Computed values

Task: estimate the HSE06 hybrid DFT result for Ta on Hf's site next to Zr on Hf's site in HfO2 (Pca21) (charge -1, spin 1, about C1 symmetry, nucleus: Zr with 7 O at 2.06 to 2.32 Å, part of the defect, 3.34 Å from the atom with the most spin) (remark: the electron may be partly the host's own).
Answer: net spin within the atom's Voronoi cell 0.053 electrons, site-projected net spin of s character (PAW sphere) 0.004 electrons, d-projected spin magnetization within the atom's PAW sphere 0.039 electrons and atomic f spin population ρ_f (PAW sphere) 0.001 electrons

Task: estimate the r²SCAN on HSE06 geometries result for a Cl(C)-P(C) pair in 4H-silicon carbide (4H polytype, charge -1, spin 1/2, on the hexagonal site of C and the quasi-cubic site of C, about C1 symmetry, nucleus: C with 4 Si at 1.87 to 1.89 Å, 4.42 Å from the atom with the most spin) (remark: probably depends on the cell's size).
Answer: net spin within the atom's Voronoi cell 0.015 electrons